Simulation summary

Task: estimate the r²SCAN result for Pr1 Pt1 (No. 63).
Answer: Pr 5d contribution to N(E_F) in states per eV per Pr atom 0.82 and Pt 5d contribution to N(E_F) in states per eV per Pt atom 0.13

Task: estimate the r²SCAN result for Co1 Ni3 Si2 (No. 72).
Answer: Co 3d contribution to N(E_F) in states per eV per Co atom 1.06, Ni 3d contribution to N(E_F) in states per eV per Ni atom 0.43 and Si 3p contribution to N(E_F) in states per eV per Si atom 0.15

Task: estimate the r2SCAN+U+rVV10 result for Br6 Cu2 Sb1 (No. 12).
Answer: Cu 3d contribution to N(E_F) in states per eV per Cu atom 0.55, Sb 5s contribution to N(E_F) in states per eV per Sb atom 0.19, Sb 5p contribution to N(E_F) in states per eV per Sb atom 0.011 and Br 4p contribution to N(E_F) in states per eV per Br atom 0.34

Q: What does r²SCAN give for CrMnPt2 (Pmmm)?
A: The Cr 3d contribution to N(E_F) in states per eV per Cr atom is 0.82, the Mn 3d contribution to N(E_F) in states per eV per Mn atom is 0.21 and the Pt 5d contribution to N(E_F) in states per eV per Pt atom is 0.42.

Task: estimate the r²SCAN result for Rh7Bi (Fm-3m).
Answer: Rh 4d contribution to N(E_F) in states per eV per Rh atom 1.12, Bi 6s contribution to N(E_F) in states per eV per Bi atom 0.11 and Bi 6p contribution to N(E_F) in states per eV per Bi atom 0.056

Task: estimate the r2SCAN+rVV10 result for Ba5PbI4 (I4/m).
Answer: Ba 5d contribution to N(E_F) in states per eV per Ba atom 0.74, Pb 6s contribution to N(E_F) in states per eV per Pb atom 0.003, Pb 6p contribution to N(E_F) in states per eV per Pb atom 0.19 and I 5p contribution to N(E_F) in states per eV per I atom 0.035

Q: What does r²SCAN give for ordered YbIn1.5Ga0.5 (No. 156)?
A: The Yb 5d contribution to N(E_F) in states per eV per Yb atom is 0.20, the Yb 4f contribution to N(E_F) in states per eV per Yb atom is 0.44, the In 5s contribution to N(E_F) in states per eV per In atom is 0.011, the In 5p contribution to N(E_F) in states per eV per In atom is 0.091, the Ga 4s contribution to N(E_F) in states per eV per Ga atom is 0.022 and the Ga 4p contribution to N(E_F) in states per eV per Ga atom is 0.096.

Task: estimate the r²SCAN result for Nb1 Pt8 Ta2 (No. 12).
Answer: Ta 5d contribution to N(E_F) in states per eV per Ta atom 0.60, Nb 4d contribution to N(E_F) in states per eV per Nb atom 0.57 and Pt 5d contribution to N(E_F) in states per eV per Pt atom 0.25

Q: What does r²SCAN give for LaNb2Ge2 (I4/mmm)?
A: The La 5d contribution to N(E_F) in states per eV per La atom is 0.50, the La 4f contribution to N(E_F) in states per eV per La atom is 0.031, the Nb 4d contribution to N(E_F) in states per eV per Nb atom is 0.45, the Ge 4s contribution to N(E_F) in states per eV per Ge atom is 0.003 and the Ge 4p contribution to N(E_F) in states per eV per Ge atom is 0.056.

Q: What does r²SCAN give for Cu2 Pd5 Sb1 Sr2 (No. 127)?
A: The Sr 4d contribution to N(E_F) in states per eV per Sr atom is 0.10, the Pd 4d contribution to N(E_F) in states per eV per Pd atom is 0.13, the Cu 3d contribution to N(E_F) in states per eV per Cu atom is 0.048, the Sb 5s contribution to N(E_F) in states per eV per Sb atom is 0.049 and the Sb 5p contribution to N(E_F) in states per eV per Sb atom is 0.42.

Q: What does r²SCAN give for Al1 Zn8 (No. 139)?
A: The Zn 3d contribution to N(E_F) in states per eV per Zn atom is 0.006 and the Al 3p contribution to N(E_F) in states per eV per Al atom is 0.28.

Task: estimate the r²SCAN result for Ga1 Si3 Sr2 (No. 25).
Answer: Sr 4d contribution to N(E_F) in states per eV per Sr atom 0.49, Ga 4s contribution to N(E_F) in states per eV per Ga atom 0.048, Ga 4p contribution to N(E_F) in states per eV per Ga atom 0.23 and Si 3p contribution to N(E_F) in states per eV per Si atom 0.21

Task: estimate the r²SCAN result for RaHgF5 (Immm).
Answer: Ra 6d contribution to N(E_F) in states per eV per Ra atom 0.020, Hg 5d contribution to N(E_F) in states per eV per Hg atom 0.54 and F 2p contribution to N(E_F) in states per eV per F atom 0.21

Task: estimate the r²SCAN result for Ag1 Sr1 (No. 62).
Answer: Sr 4d contribution to N(E_F) in states per eV per Sr atom 0.66 and Ag 4d contribution to N(E_F) in states per eV per Ag atom 0.027

Task: estimate the r²SCAN result for Sr4Au9Al13 (P-6m2).
Answer: Sr 4d contribution to N(E_F) in states per eV per Sr atom 0.42, Au 5d contribution to N(E_F) in states per eV per Au atom 0.079 and Al 3p contribution to N(E_F) in states per eV per Al atom 0.36

Task: estimate the r²SCAN result for Ra3Np2N6 (I4/mmm).
Answer: Ra 6d contribution to N(E_F) in states per eV per Ra atom 0.13, Np 6d contribution to N(E_F) in states per eV per Np atom 0.18, Np 5f contribution to N(E_F) in states per eV per Np atom 0.93 and N 2p contribution to N(E_F) in states per eV per N atom 0.49

Task: estimate the r2SCAN+rVV10 result for ordered Ba2.5Sr0.5Bi2 (No. 12).
Answer: Ba 5d contribution to N(E_F) in states per eV per Ba atom 0.064, Sr 4d contribution to N(E_F) in states per eV per Sr atom 0.044, Bi 6s contribution to N(E_F) in states per eV per Bi atom 0.001 and Bi 6p contribution to N(E_F) in states per eV per Bi atom 0.061

Q: What does r²SCAN give for Mg1 O6 Ra2 Ru1 (No. 225)?
A: The Ra 6d contribution to N(E_F) in states per eV per Ra atom is 0.083, the Ru 4d contribution to N(E_F) in states per eV per Ru atom is 1.77 and the O 2p contribution to N(E_F) in states per eV per O atom is 0.45.

Q: What does r²SCAN give for F7 K3 La1 (No. 8)?
A: The La 5d contribution to N(E_F) in states per eV per La atom is 0.004, the La 4f contribution to N(E_F) in states per eV per La atom is 0.004 and the F 2p contribution to N(E_F) in states per eV per F atom is 0.23.

Q: What does r²SCAN give for Fe8 Hf3 Ta1 (No. 160)?
A: The Hf 5d contribution to N(E_F) in states per eV per Hf atom is 0.39, the Ta 5d contribution to N(E_F) in states per eV per Ta atom is 0.65 and the Fe 3d contribution to N(E_F) in states per eV per Fe atom is 0.40.

Q: What does r²SCAN give for Rh3 Ti2 Y1 (No. 123)?
A: The Y 4d contribution to N(E_F) in states per eV per Y atom is 0.76, the Ti 3d contribution to N(E_F) in states per eV per Ti atom is 0.65 and the Rh 4d contribution to N(E_F) in states per eV per Rh atom is 0.38.

Task: estimate the r²SCAN result for Cu1 Ir5 Zn6 (No. 65).
Answer: Ir 5d contribution to N(E_F) in states per eV per Ir atom 0.86, Cu 3d contribution to N(E_F) in states per eV per Cu atom 0.14 and Zn 3d contribution to N(E_F) in states per eV per Zn atom 0.029

Q: What does r²SCAN give for Ba3YB24 (P4/mmm)?
A: The Ba 5d contribution to N(E_F) in states per eV per Ba atom is 0.097, the Y 4d contribution to N(E_F) in states per eV per Y atom is 0.35 and the B 2p contribution to N(E_F) in states per eV per B atom is 0.027.

Q: What does r²SCAN give for LaYGa (Pnma)?
A: The La 5d contribution to N(E_F) in states per eV per La atom is 0.44, the La 4f contribution to N(E_F) in states per eV per La atom is 0.048, the Y 4d contribution to N(E_F) in states per eV per Y atom is 0.41, the Ga 4s contribution to N(E_F) in states per eV per Ga atom is 0.011 and the Ga 4p contribution to N(E_F) in states per eV per Ga atom is 0.14.